Calculated properties

With r2SCAN, we obtain for CuPd6W (P4/mmm) an unscreened Drude ħω_p of 3.36 eV, a minimum unscreened plasma energy over polarizations of 3.08 eV, a lowest plasmon energy of 22.11 eV, a −ε′/ε″ (633 nm) of 0.16, a solar absorptance of an opaque sample of 33 % and a fraction of daylight transmitted by a 10-nm-thick film of 10 %.